Calculated properties

LDA on r2SCAN+rVV10 geometries predicts that a Pca2_1 HfO₂ (111) slab in vacuum (6 cation layers) (polar axis along c, 1×2 supercell (90 Å²) with 2 OH⁻ adsorbed on the positive surface and 2 H⁺ on the negative surface, 2 Y substituting for Hf and 1 oxygen vacancy, dopants in the outermost cation layer of the positive polar surface) (remark: the same calculation in r2SCAN+rVV10 missed its lab check) has a segregation energy from the film's middle (negative if favorable) of -1.643 eV per Y.

finite-field PBEsol gives those unreacted O-H bonds that were held in place (5 per cell) around the step O-HfBr3* + H2S → O-HfBr2(SH)* + HBr (earlier: HfBr4 binds at O-H and loses Br as HBr) on α-cristobalite SiO2(101) with 4.9 single silanols per nm² (1.6 nm² cell) (remark: not checked against measurements; the product may have lower forms; each bond is taken as a local mode) a summed infrared intensity of their stretches (after the step, field normal to the surface) of 190 km/mol.

TASK predicts that an O vacancy near the HfO₂/Ga-terminated GaAs(001) interface (0.4 Å into the amorphous HfO2 from interface 2, the lower cation-terminated (001) face of GaAs against HfO2, at a site bonded to 2 Ga + 1 Hf) (remark: one site in one model; one charge is only metastable; a lower structure may be missing; the same calculation in HSE06 missed its lab check) has a transition level above valence band of GaAs (+2/0) of -0.10 eV.

r2SCAN+rVV10 predicts that a surface Hf atom (bonded to 3 O and 4 F, and to N of the adsorbate; 2.6 Å below the adsorbate-free surface's top heavy atom) beside intact adsorbed SiMe2(NMe2)2 on F-terminated amorphous HfO₂ (6.7 F nm⁻²) (surface coverage 0.84 nm⁻²) (remark: one small patch, and a learned potential made the glass; the surface is metastable, as it has a lower form) has a shortest bond length Hf-O of 2.02 Å, a longest bond length Hf-O of 2.03 Å, a shortest bond length Hf-F of 2.23 Å, a longest bond length Hf-F of 2.33 Å and a bond length Hf-N (to the adsorbate) of 2.58 Å.

DFT (PBEsol) gives a foreign In atom on the (111) crystal face of aluminium (Fm3̄m) (vicinal (332) face without reconstruction, 13.1 Å terraces separated by close-packed B ledges (triangular microfacets), one ledge-attached In adatom per 8.5 Å of ledge) (remark: converged only to about 0.04 eV) a change in the work function from the clean surface's of 0.02 eV.

r2SCAN meta-GGA gives vacancy-assisted silver migration in nickel disilicide (Fm3̄m) (Si-site substitutional–vacancy pair, vacancy also on the Si site) a Bader charge of Ag (in the lowest state) of -0.16 e, a magnetic moment of Ag (in the lowest state) of 0 μB, a relaxation volume (in the lowest state) of -6.7 Å³, a shortest Ag-Ni distance (in the lowest state) of 2.52 Å and a shortest Ag-Si distance (in the lowest state) of 2.65 Å.

r2SCAN+rVV10 gives the etch step CH3F(g) → CH3 (on 1 P) + F (on 1 In) (CH3F breaking its C-F bond) on bare InP(110) (1.47 nm² cell) a Bader charge of the reacting In atom at the transition state of 1.11 e, a Bader charge of the reacting C atom at the transition state of 0.14 e and a Bader charge of the reacting F atom at the transition state of -0.66 e.

HSE06-D3(BJ) on r2SCAN+rVV10 geometries gives a parallel heterobilayer of MgBr₂ on GaSe with AbbA CaB stacking (stacking sequence read from the bottom up, capital letters denote anions, lattice-matched by strain) (remark: not checked against measurements; sensitive to the layer spacing, which this method didn't relax) an energy relative to AbbA BcA stacking of 0.06 meV per unit cell.

RPBE on r2SCAN geometries gives Cr on Hf's site in HfN (Fm-3m) (remark: not checked against measurements) a solution energy (against bulk Cr and bulk Hf) of 2.73 eV.

HSE06 hybrid DFT gives the Hᵢ-Ca_Zr complex in monoclinic zirconium oxide (P2₁/c) (charge 0, spin 1/2, about C1 symmetry, nucleus: H with 1 O at 0.98 Å, 1 Ca at 2.21 Å and 1 Zr at 2.45 Å, part of the defect, 3.01 Å from the atom with the most spin) (remark: this charge is never the stable one) a principal ¹H hyperfine value (smallest in size) of -1.82 MHz, a principal ¹H hyperfine value (middle in size) of -3.49 MHz and a principal ¹H hyperfine value (largest in size) of 3.85 MHz.

PBEsol on r2SCAN+rVV10 geometries predicts that a hexagonal wurtzite Al₀.₈₆B₀.₁₄N(0001) slab between the N-terminated (111) surfaces of two NbN electrodes shorted together (single-domain film of 8 cation layers, zigzag-chain ordering of the minority cation, NaCl-type NbN coherently strained to the film) (remark: the same calculation in HSE06 missed its lab check; an electrode reconstructed; an interface reacted) has an electron barrier (interface that the polarization points away from) of 3.03 eV, an electron barrier (interface that the polarization points toward) of 2.10 eV, a hole barrier (interface that the polarization points away from) of 0.95 eV and a hole barrier (interface that the polarization points toward) of 1.89 eV.

r2SCAN meta-GGA predicts that In2O3 (Ia-3) with Br on 1.04% of the O sites (4.8×10²⁰ cm⁻³) (periodic array of neutral dopants, at the undoped r2SCAN lattice, no spin-orbit coupling) (remark: not checked against measurements) has a Fermi level above the conduction band edge (undoped host with as many electrons in rigid bands) of 0.845 eV and a density of states at the Fermi level (undoped host with as many electrons in rigid bands) of 1.1e+21 per eV per cm³.